DFT results

compound & space group & system & functional & result \\
\hline
cubic ordered In$_{0.25}$Al$_{0.75}$As & P$\bar{4}$3m & Cr on the In site, an ordered alloy & HSE06 & distance between Cr and its nearest neighbor As in the -2 charge state 2.53 Å; off-center displacement of Cr (charge state -2) 0.00 Å \\
cubic ordered AlSb$_{0.125}$As$_{0.875}$ & F$\bar{4}$3m & Cr on the Al site, an ordered alloy, on the 16e site with 3 As + 1 Sb neighbours at a mean 2.49 Å & r2SCAN & distance between Cr and its nearest neighbor As in the +1 charge state 2.43 Å; off-center displacement of Cr (charge state +1) 0.10 Å; distance between Cr and its nearest neighbor As in the 0 charge state 2.46 Å; off-center displacement of Cr (charge state 0) 0.19 Å; distance between Cr and its nearest neighbor As in the -1 charge state 2.48 Å; off-center displacement of Cr (charge state -1) 0.19 Å \\